bare, unpassivated (001) surface of the monoclinic polymorph of HfO2, F atom (in BF2; bonded to B, and to Hf of the surface) of reacted BF3 (split into BF2 (on Hf and O) and F (on Hf)), at a coverage of 0.95/nm²
functional: r2SCAN ΔSCF on r2SCAN+rVV10 geometries
remark: its lab check passed, but had no case like this; the surface is metastable, as it has a lower form; other products may be lower
core-level F 1s binding energy (from the vacuum level of the adsorbate-free surface, calibrated to one measured line): 692.04 eV

bare β-Si3N4(0001), F atom (in F2S; bonded to S; F-S 1.57 Å) of reacted SF6 (split into F2S (on N) and 4 × F (on Si)), coverage 0.67 per nm²
functional: PBEsol ΔSCF on r2SCAN+rVV10 geometries
remark: its lab check passed, but had no case like this; the surface is metastable, as it has a lower form; other products may be lower
core-level F 1s binding energy (from the vacuum level of the adsorbate-free surface, calibrated to one measured line): 692.80 eV